bare NiSi(010), in the setting Pnma, whose b is the shortest axis, surface Ni atom (bonded to 4 Si, and to S of the adsorbate; 0.2 Å above the adsorbate-free surface's top heavy atom; one of 2 alike) beside intact adsorbed H2S, coverage 0.89 per nm² / r²SCAN+rVV10 (remark: the thin slab distorts; the surface is metastable, as it has a lower form; at best metastable, as a reacted form is lower; a bond of the surface opens) / min. Ni-Si bond distance 2.30 Å / largest bonded Ni–Si distance 2.38 Å / bond length between surface Ni and adsorbate S 2.19 Å